Calculated properties

crystal; system; theory; remark; result
a-SiCN:H with 39 at.% H (modeled as Si36N22C28H54); reaction Si-C + H2S → Si-SH + H-C of one molecule with one Si-C bond, bond with the minimum transition-state energy among those sampled; rev-vdW-DF2 on r²SCAN+rVV10 geometries; "barely checked against measurements; the glass is a bond-switching model; probably about 0.2 eV too low, to judge by coupled cluster on molecules; a higher saddle may lie on the way"; activation barrier (from the molecule's lowest state beside the bond) 1.09 eV
Ge(100)-(2×1):Br with one Br on each dimer atom; etch step (*Ge)2(*GeBr)GeBr → the surface without it + GeBr2(g) (GeBr2 leaving, with its neighbour's Br), surface area of 1.28 nm² per cell; r²SCAN+rVV10; "this method missed its lab check on barriers; for the first to leave a perfect terrace"; "activation barrier 3.08 eV; reverse barrier (from the adsorbed products) 0.14 eV; overall barrier (largest rise from any state to a later one, desorption included) 3.81 eV"
2×1-reconstructed Si(001), otherwise H-terminated; "reaction GeH3* + H* → GeH2* + H2(g) (elimination from an adsorbed fragment; the group's H leaves with the other site's H) at neighbouring atoms of two dimers in one row (Ge-GeH3 and Ge-H), A = 2.36 nm² per surface cell"; rev-vdW-DF2//r²SCAN+rVV10; not checked against measurements; "activation barrier 2.02 eV; reverse barrier (from an intermediate) 1.37 eV"
chlorinated α-Al2O3(0001) surface with 5.1 terminal Cl/nm² and 5.1 bridging OH/nm²; etch step *AlCl + *OH + HF(g) + HF(g) → *AlCl-F + HF(g) + H2O(g) (HF turning OH into H2O, with a second HF as the proton's relay), simulation cell of 1.37 nm²; RPBE//r²SCAN+rVV10; not checked against measurements; "activation barrier (from the adsorbed state) 1.36 eV; transition-state energy (relative to the separated reactants) 1.28 eV"